DFT results

InAlPAs in Pm, neutral indium antisite on the arsenic site (In_As) (site 2 of 3), 24-atom cell by PBE → mean outward shift of the defect site's first shell of neighbours 0.149 Å, largest shift of a host atom 0.230 Å
Bi4Si3O12 in I-43d, neutral Si-on-Bi antisite, 38-atom cell by PBEsol → mean outward shift of the defect site's first shell of neighbours -0.136 Å, largest shift of a host atom 0.208 Å